Task: estimate the r2SCAN+rVV10 result for Mg₂MnCl₆ [#12].
Answer: mean layer spacing 5.824 Å

Task: estimate the DFT-r2SCAN result for the (11-20) surface of Ir2Co5 [R-3m] (6.5 Å film).
Answer: work function 4.60 eV

Task: estimate the DFT-PBEsol result for Hf₆ZnSn₂ [#189].
Answer: bulk modulus K 124 GPa

Task: estimate the DFT-r2SCAN result for the Ti₂TaGe₆ (001) surface [#21] (thickness t = 13.5 Å).
Answer: near-Fermi-level density of states (DOS, window half-width ≈ 0.2 eV) 0.610 states/eV per atom